| Compound | Symmetry | Case | Functional | E_surf [J m⁻²] |
|---|---|---|---|---|
| RhNiCuZn (110) | F4̄3m, cubic | t_film = 8.2 Å | DFT-PBEsol | 1.89 |